DFT results

* all-amorphous ZrO2-on-SiO2 stack, O atom (bonded to 3 Zr at 1.97 to 2.60 Å; 1.5 Å from the defect's centre; 2.1 Å into the amorphous ZrO2 from the interface) at an O vacancy (charge 0; 2.8 Å into the amorphous ZrO2 from the interface) in a stack: HSE06 ΔSCF (remark: atoms' shifts narrowly missed their lab check; one small model of the interface; includes a wider rearrangement of the stack; atoms move off their sites) ΔBE (O 1s, same atom, with defect minus without) -0.59 eV
* pristine TiC(100), ordered monolayer of the thiol C6H6S (R-SH → RS* + ½ H2, R = phenyl), grafting density 3.57 molecules/nm², 1 per simulation cell: optB88-vdW on rev-vdW-DF2 geometries (remark: not checked against measurements) ΔE_rxn per molecule (vs uncoated surface + gas, negative if favourable) -1.21 eV
* amorphous Ta2O5 with 4.7 OH groups per square nanometer, reaction O-H* + O-Ti(OiPr)3* → (O)2Ti(OiPr)2* + iPrOH (later ligand exchange; following O-H* + Ti(OiPr)4 → O-Ti(OiPr)3* + iPrOH; the grafted Ti is bonded to two O and one OH of the surface), surface supercell of 1.27 nm²: r2SCAN+rVV10 (remark: one patch of a glass that a learned potential made) ΔZPE of the activation barrier, relative to the path's initial state -0.10 eV
* (101)-oriented alpha-cristobalite SiO2 with 4.9 Q3 Si-OH surface sites per nm², band of the rock of CH3 bonded to N (the 2nd highest in wavenumber of 3 such; 2 modes per cell) at the reacting site after the step O-SiMe3* + ZrCp(NMe2)3 → O-Zr(C5H5)(NMe2)2* + SiMe3(NMe2) (earlier: SiMe3(NMe2) binds at O-H and loses NMe2 as HNMe2), simulation cell of 1.6 nm²: rev-vdW-DF2 (remark: such values missed their lab check in r2SCAN+rVV10; the product may have lower forms) intensity-weighted ⟨ν̃_harm⟩ 1125 cm⁻¹
* amorphous In-Zn oxide (In:Zn = 2:1), In atom (bonded to 4 O; 3.48 Å from the defect) at an O vacancy holding two H (charge +2; as one H on metal and a hydroxyl; the missing O was bonded to 4 In; nearest metals In at 1.9 Å, In at 2.4 Å, In at 2.5 Å, In at 2.9 Å and Zn at 3.5 Å): DFT-r2SCAN (remark: not checked against measurements; a learned potential made the glass; without the cell's charged background, about 0.2 eV higher per unit of positive charge; with the core hole its sign may differ) initial-state indium 1s core-electron binding energy minus its mean value in the film without defects 0.59 eV, initial-state In 1s core-level shift (CLS) from the same atom's binding energy in the pristine structure 0.20 eV
* anatase TiO2(001) hydroxylated to 4.7 terminal OH groups/nm², surface Ti atom (bonded to 5 O, and to F of the adsorbate; 1.6 Å below the adsorbate-free surface's top heavy atom; one of 2 alike) beside intact adsorbed ClF3, coverage = 0.78/nm2: HSE06 ΔSCF on r2SCAN+rVV10 geometries (remark: its lab check passed, but had no case like this; the real surface's full reconstruction is left out; partly dissociated, with a bond stretched by over 18%; its calibration, in a metal, may not carry over; less sure for a transition metal in a compound) BE(Ti 2p3/2) relative to E_vac of the surface prior to adsorption (single-line experimental calibration) 463.94 eV
* an SnS-type monolayer of PbSnSeTe (Sn and Se above, Pb and Te below), relaxed from a polar start: HSE06 on r2SCAN+rVV10 geometries (remark: not checked against measurements; another form is lower than the polar one) VBM relative to the vacuum level above, at 0.82 of the Γ–X line measured from Γ -4.892 eV, CBM energy at 0.89 of the distance from Γ to Y, referenced to the top-surface vacuum level -3.311 eV
* gas-phase dissociative electron attachment e⁻ + Ti(NMe2)3(O2CH) → Ti(NMe2)3 + O2CH⁻: B2GP-PLYP-D3(BJ)//ωB97X-D3(BJ) (remark: not checked against measurements) minimum energy thermochemically required for the reaction at 0 K 1.82 eV
* acac ligand loss from Al(CH3CH(CH2)CH3)2(acac)* to give Al(CH3CH(CH2)CH3)2* and acac* on the Al/Ru termination of RuAl(110), acac: acetylacetonate: harmonic transition-state theory on RPBE//rev-vdW-DF2 (remark: the barrier may be too low, as DFT didn't follow the whole path; DFT didn't follow the whole path) lg(k_rev/s⁻¹) at 300 °C, site-normalised, unit coverages 5.7, log10 of the reactive uptake coefficient per gas-surface collision at T = 300 °C -20.8
* cluster of 2 Ti atoms on the bare NiAl(110) surface, lowest-energy 2D structure, lying flat: r2SCAN+rVV10 minimum Ti–Ti distance within the cluster 3.17 Å, shortest distance to a surface Ni atom 2.45 Å, overall charge state of the cluster from Bader charge analysis 1.44 e, net spin magnetisation of the cluster by Hirshfeld partitioning 3.8 μB, cluster/support interaction energy with the isolated cluster kept at its adsorbed geometry (positive for attraction) 6.69 eV
* gaseous Co(CO)2(NO)(py)⁻, doublet, in loosely held pieces, anion of: dicarbonyl(nitrosyl)(pyridine)cobalt: ωB97X-D3(BJ) Co Hirshfeld charge -0.11 e, net Hirshfeld spin population at the Co site -0.77
* monolayer WSe2 capped with amorphous HfO2, O atom (bonded to 2 Hf at 1.96 to 2.00 Å with an angle of 107°; 3.9 Å from the defect's centre; 0.8 Å into the amorphous HfO2 from the interface) at a Se vacancy with added 2 H (charge 0; 2.0 Å into the monolayer WSe2 from the interface) in a stack: HSE06 ΔSCF on HSE06+D3(BJ) geometries (remark: atoms' shifts narrowly missed their lab check; one small model of the interface) O 1s XPS peak shift toward higher binding energy from the average position inside the amorphous HfO2 before the defect is introduced -0.66 eV